[PBEsol] Ti6N6TeS2 (P-31m): E_form = -1.38 eV atom⁻¹
[PBEsol] TaWCo4Al2 (P4/mmm): E_form = -0.34 eV atom⁻¹
[SOGGA11] BeHgGe2As4 (Ama2) (remark: doubtful: it includes the strain energy of another functional's geometry): E_form = -0.01 eV atom⁻¹
[LDA] Cs3InBr6 (Fm-3m) (remark: doubtful: it includes the strain energy of another functional's geometry): E_form = -1.65 eV atom⁻¹